Simulation summary

1. CuGeC in C2, no. 5: r2SCAN volume 15 Å³/atom
2. Fe3O2F4 in P42/mnm, no. 136: r2SCAN net magnetic moment 0.0 μB/atom
3. ordered Cd0.5Zn0.5Se in I-42d, no. 122: r2SCAN density 5.45 g/cm³, energy above competing phases 5 meV/atom, cohesive energy 2.70 eV/atom
4. Y3S5 in P21/m, no. 11: r²SCAN+rVV10 calculated least direct gap 1.68 eV
5. Sr2Zn4Mn2As2Te5 in I-4m2, no. 119: r²SCAN+rVV10 bulk modulus 50 GPa
6. PdZrO3 in P-1, no. 2: r2SCAN formation energy -2.3 eV/atom
7. Fe3Co2Si3 in I-42d: r2SCAN bulk modulus 251 GPa
8. Ti2Mn3Fe in R-3m, no. 166: r2SCAN density 6.61 g/cm³, cohesive energy 4.06 eV/atom, states at Fermi level 0.462 per eV per atom
9. Zr7CN8 in P-1: r2SCAN formation energy -1.6 eV/atom
10. SrMn3O4 in P21: r²SCAN+U volume 14 Å³/atom
11. Nb2V3Sb4 in C2/m, no. 12: r2SCAN largest atomic moment 1.34 μB, magnetisation 0.00 T, size of the spin polarisation at Fermi level 0.00 %
12. Al2Hf3N5 in R3m, no. 160: r2SCAN volume 12 Å³/atom